Computed values

a heterobilayer of parallel GaSe-type InS stacked on SnSe2 in the AbC BccB configuration (site letters run upward, cations lowercase and anions uppercase, layers constrained to equal in-plane lattice constants) was studied in rev-vdW-DF2 (remark: not checked against measurements; sensitive to the choice of valence shells), where its energy relative to AbC AbbA stacking equals 6.49 meV per unit cell and its interlayer spacing d (between the facing atomic planes) equals 3.010 Å.

a parallel bilayer of GaSe-type AlSe on SnS2 midway between AbC AbbA and AbC BccB stacking (site letters run upward, cations lowercase and anions uppercase, layers constrained to equal in-plane lattice constants) was studied in optB86b-vdW (remark: not checked against measurements; sensitive to the choice of valence shells), where its energy relative to AbC AbbA stacking equals 17.39 meV per unit cell and its interlayer spacing d (between the facing atomic planes) equals 3.218 Å.

Within r²SCAN+rVV10, a parallel bilayer of GaSe-type InS on ZrSe2 with its upper layer shifted 5/6 of the cell's long diagonal from AbC CaaC stacking (sites lettered bottom to top, anions in capitals, strained to a common lattice, AbC AbbA at 1/3) (remark: not checked against measurements) is found to have an energy relative to AbC AbbA stacking of 53.78 meV per unit cell, an interlayer spacing d (between the facing atomic planes) of 3.451 Å and a ΔV (top vacuum − bottom vacuum) of 40.8 mV.

a bilayer of GaSe-type Ga2SSe (Se-Ga-Ga-S from the bottom) on HfS2 midway between AbC AbbA and AbC BccB stacking (site letters run upward, cations lowercase and anions uppercase, layers constrained to equal in-plane lattice constants) was studied in rev-vdW-DF2 (remark: not checked against measurements; sensitive to the choice of valence shells), where its energy relative to AbC AbbA stacking equals 18.88 meV per unit cell and its interlayer spacing d (between the facing atomic planes) equals 3.215 Å.

a bilayer of GaSe-type Ga2SSe (S-Ga-Ga-Se from the bottom) on PtSe2 midway between AbC AbbA and AbC BccB stacking (site letters run upward, cations lowercase and anions uppercase, layers constrained to equal in-plane lattice constants) was studied in HSE06-D3(BJ) on r²SCAN+rVV10 geometries (remark: not checked against measurements; sensitive to the layer spacing, which this method didn't relax), where its energy relative to AbC AbbA stacking equals 33.29 meV per unit cell.

Within rev-vdW-DF2, a bilayer of GaSe-type GaInS2 (S-In-Ga-S from the bottom) on SnSe2 midway between AbC AbbA and AbC BccB stacking (site letters run upward, cations lowercase and anions uppercase, layers constrained to equal in-plane lattice constants) (remark: not checked against measurements; sensitive to the choice of valence shells) is found to have an energy relative to AbC AbbA stacking of 19.20 meV per unit cell and an interlayer spacing d (between the facing atomic planes) of 3.135 Å.

Within HSE06-D3(BJ) on r²SCAN+rVV10 geometries, a bilayer of GaSe-type GaInS2 (S-In-Ga-S from the bottom) on PtSe2 in AbC BccB stacking (site letters run upward, cations lowercase and anions uppercase, layers constrained to equal in-plane lattice constants) (remark: not checked against measurements; sensitive to the layer spacing, which this method didn't relax) is found to have an energy relative to AbC AbbA stacking of 8.57 meV per unit cell.

Within rev-vdW-DF2, a bilayer of GaSe-type GaInSe2 (Se-Ga-In-Se from the bottom) on SnSe2 midway between AbC AbbA and AbC BccB stacking (site letters run upward, cations lowercase and anions uppercase, layers constrained to equal in-plane lattice constants) (remark: not checked against measurements; sensitive to the choice of valence shells) is found to have an energy relative to AbC AbbA stacking of 24.66 meV per unit cell and an interlayer spacing d (between the facing atomic planes) of 3.192 Å.